formula; case; method; remark; impurity segregation energy at the most favourable site with respect to a substitutional lattice site in bulk IrAl (negative = exothermic) [eV]
Σ3 (112)[1-10] symmetric tilt CSL boundary in CsCl-type IrAl with Ir substituted by Ag; 1 solute atom per 0.88 nm²; DFT (PBEsol); not checked against measurements; -0.67